Simulation summary

We ran HSE06+D3(BJ) on an atomically thin sheet of VSn₃S₃Se₅ (space group Pm, monoclinic) (1-layer) (remark: doubtful) and found that its electron affinity is 5.8 eV.
When Fe₅RhPt₂ (space group I4/mmm, tetragonal) is calculated with PBEsol+DMFT, the maximum PM-phase persistent d-shell moment is 2.165 μ_B and the largest instantaneous d-electron local moment is 2.576 μ_B.
We ran AM05 on a chromium substitutional on vanadium (Cr_V) in dreyerite (BiVO₄) (1-in-6 replacement) and found that its computed ε(lowest unoccupied) − ε(highest occupied) is 0.000 eV.
We ran DFT-r2SCAN on a gold substitutional on platinum (Au_Pt) in Ca₃Pt₂Ga₄ (space group C2/m, monoclinic) (1-in-6 replacement) and found that its near-Fermi-level density of states (DOS, window half-width ≈ 0.4 eV) is 0.461 states/eV per atom.
We ran DFT-HSE06 on a (112̄0)-oriented surface of InB₂P₂As (space group P3m1, trigonal) (3.5-Å-thick slab) and found that its IP is 5.9 eV.
We ran vdW-DF3-opt2 on Sn₂Ge₃Si₇ (space group Cm, monoclinic) and found that its computed ε(lowest unoccupied) − ε(highest occupied) is 0.144 eV.
We ran PBEsol+DMFT on a (101)-oriented surface of Nb₄Sn₃ (space group I4/mmm, tetragonal) (3.5-Å-thick slab) and found that its maximum PM-phase persistent d-shell moment is 0.179 μ_B and its largest instantaneous d-electron local moment is 1.793 μ_B.
We ran DFT-PBEsol on Au2Cu2SnBi (space group I4mm) and found that its mean atomic volume is 19 Å³ per atom.
We ran DFT-PBEsol on AgZn₂AlSe₄ (space group Fmm2, orthorhombic) and found that its electron effective mass m* is 0.10 m_0.
We ran vdW-DF3-opt2 on the (110) surface of Cd2SnO4 (space group Pbam) (9.7 Å film) and found that its electron affinity is 5.2 eV.
When a (110)-oriented surface of PtNi₄ (space group I4/m, tetragonal) (8.0-Å-thick slab) is calculated with DFT (LDA), the work function is 4.8 eV.
When a (110)-oriented surface of Mg₂PdBi (space group P4/mmm, tetragonal) (9.3-Å-thick slab) is calculated with DFT-HSE06 (remark: doubtful), the near-Fermi-level density of states (DOS, window half-width ≈ 0.2 eV) is 0.404 states/eV per atom.
We ran DFT (LDA) on a (100)-oriented surface of ZrAuCu (space group I4mm, tetragonal) (8.5-Å-thick slab) and found that its work function is 4.3 eV.
When Co substituting for Au in Nb3Au2 (space group I4/mmm) (10% Co) is calculated with r2SCAN+rVV10, the near-Fermi-level density of states (DOS, window half-width ≈ 0.4 eV) is 0.685 states/eV per atom.
We ran PBEsol+D3(BJ) on Cd2Zn2Te3S (space group Cm) and found that its electron effective mass m* is 0.09 m_0.
When Ga₂Si₂O₇ (space group C2/m, monoclinic) is calculated with DFT-PBEsol, the frequency of the lowest Γ-point optical mode (negative values denote imaginary frequencies) is 56.32 1/cm.
We ran DFT (LDA) on a (110)-oriented surface of CsVSe₃ (space group C222₁, orthorhombic) (19.4-Å-thick slab) and found that its work function is 3.9 eV.
When a vanadium substitutional on platinum (next to 3 Se and 3 Te) in a sheet of Pt₃Se₄Te₂ (1-in-9 replacement) is calculated with MS2 (remark: doubtful), the computed widest band gap in the vicinity of the Fermi level is 0.212 eV.
We ran DFT-HSE06 on RuO₂ (space group P4₂/mnm, tetragonal) and found that its B_0 is 302 GPa. In the lab, RuO2 (P42/mnm) shows a bulk modulus of 270 GPa (rutile, K' assumed 4).
When Sr₂Mn₄SiGe₃ (space group Amm2, orthorhombic) is calculated with optB86b-vdW (remark: doubtful: the result may owe much to the strain of another method's geometry), the largest on-site spin moment is 3.197 μ_B.
We ran DFT-r2SCAN on a (110)-oriented surface of Y₃Ag₂Al (space group P4/mmm, tetragonal) (10.1-Å-thick slab) and found that its near-Fermi-level density of states (DOS, window half-width ≈ 0.2 eV) is 0.810 states/eV per atom.
When the (11-20) surface of O3-NaTiS2 (space group R-3m) (3.5 Å film) is calculated with DFT-PBEsol, the work function is 3.7 eV.
We ran mTASK on In₃P₂O₈ (space group I4̄3d, cubic) and found that its computed widest band gap in the vicinity of the Fermi level is 4.748 eV and its computed ε(lowest unoccupied) − ε(highest occupied) is 4.748 eV.
When Co₅NiIn₂ (space group I4/mmm, tetragonal) is calculated with RPA@PBEsol (remark: doubtful: it includes the strain energy of another functional's geometry), the formation enthalpy is 0.1 eV per atom.
When Ba₄SnSi₂Ge₉ (space group Cm, monoclinic) is calculated with DFT-HSE06 (remark: doubtful: it includes the strain energy of another functional's geometry), the mixing energy relative to Ba₄Sn₃Ge₉ and Ba₄Si₃Ge₉ in the Cm structure is 4.573 meV atom⁻¹.
When an indium substitutional on silicon (In_Si) in wurtz-stannite Cu₂FeSiS₄ (1-in-4 replacement) is calculated with DFT-r2SCAN (remark: doubtful: the moment doesn't fit the electron count, so bands are partly filled on this k-mesh), the net μ_spin per cell is 16.88 μ_B and the largest on-site spin moment is 3.399 μ_B.
We ran DFT-HSE06 on a neutral Mo interstitial in Sr4MoAlO8 (space group Cmmm) (28-atom cell) (remark: doubtful: differences from other cells or methods may come from unequal k-meshes, smearings or other settings) and found that its largest on-site spin moment is 2.219 μ_B.
When a (111)-oriented surface of Sr₂Ca₆Ir (space group Fm3̄m, cubic) (19.5-Å-thick slab) is calculated with DFT-PBEsol, the work function is 2.7 eV.
We ran HISS on a (101̄0)-oriented surface of NiAs-type BaO (13.0-Å-thick slab) and found that its computed direct band gap is 2.208 eV. In experiments on bulk BaO (NaCl type, Fm-3m), the smallest direct gap is 3.98 eV (single crystal, 2 K, direct gap at X point).
When Sc₂CuSe (space group Cmcm, orthorhombic) is calculated with DFT-PBEsol, the B_0 is 91 GPa.
When a (112̄0)-oriented surface of Ta₂MoCrN₄ (space group P6̄m2, hexagonal) (7.1-Å-thick slab) is calculated with DFT-r2SCAN, the work function is 4.1 eV.
We ran DFT (LDA) on the (100) surface of Ag2Cu3 (space group P4/mmm) (4.2 Å film) (remark: doubtful: it includes the strain energy of another functional's geometry) and found that its E_surf is 1.7 J m⁻².